Calculated properties

PBE0-D3(BJ)/SMD//B3LYP-D4 with no outer waters and a literature proton hydration energy gives the acid dissociation [Cu(C2H8N2)(H2O)3]²⁺ ⇌ [Cu(C2H8N2)(OH)(H2O)2]⁺ + H⁺ in water (ligand, in any protonation state: ethylenediamine) (remark: the same calculation in ωB97M-V/SMD missed its lab check; the method's mean absolute error on like measurements is 4.1 log units) an acid dissociation exponent at 25 °C of 8.4.